Simulation summary

## Sn3SSe5 in R3, sheet, 1 layer
LDA results
average electron effective mass: 0.33 m₀

## MoSSe in P6<sub>3</sub>mc
LDA (VWN) results
average electron effective mass: 0.53 m₀

## Al<sub>6</sub>AsP<sub>2</sub>Sb<sub>3</sub> in Cm
PBE results
average electron effective mass: 0.15 m₀

## Sc2Ge2S5 in P-3m1
GLLB-SC results
average electron effective mass: 0.41 m₀

## Ga<sub>6</sub>Se<sub>5</sub>Te in Cm
GLLB-SC results
average electron effective mass: 0.15 m₀

## PtS<sub>2</sub>Se<sub>2</sub>Zr in Pm
LDA results
remark: doubtful
average electron effective mass: 0.55 m₀

## K4BePAs in R3m
LDA results
average electron effective mass: 0.26 m₀

## ordered Mg<sub>0.5</sub>Hg<sub>0.5</sub>Se in P-4m2
LDA results
average electron effective mass: 0.06 m₀

## GeSb<sub>2</sub>Se<sub>4</sub> in R3m
AM05 results
remark: doubtful: the gap is so narrow that the bands may be inverted
average electron effective mass: 0.16 m₀

## Hf<sub>2</sub>O<sub>8</sub>SnTi in P3m1
PBE results
average electron effective mass: 1.26 m₀

## silver aluminum oxide in P6<sub>3</sub>/mmc
PBEsol results
average electron effective mass: 0.50 m₀

## ordered SnS<sub>1.75</sub>Se<sub>0.25</sub> in Cm, sheet, 1 layer thick
PBE+D3(BJ) results
remark: doubtful
average electron effective mass: 0.38 m₀